Computed values

Formula, Symmetry, Theory, Remark, "E_mix (ref. Y2O2Te and Y2O2Se, both I4/mmm) [meV atom⁻¹]"
O4SeTeY4, Cmmm, PBE, doubtful: the cell and its end members may not have kept one structure, 5.334